Simulation summary

Formula  Symmetry  System  Functional  Remark  Result
Sr₂Pd₄As₃Sb  No. 115  neutral vacancy on the strontium sublattice (VSr), 30-atom cell, from the pure elements  r2SCAN  -  E_form 3.89 eV
K₂CaCdSb₂  No. 115  substitutional zinc impurity at the cadmium site (ZnCd), 1 in 4  vdW-DF-cx  doubtful: it includes the strain energy of another functional's geometry  substitutional energy 0.45 eV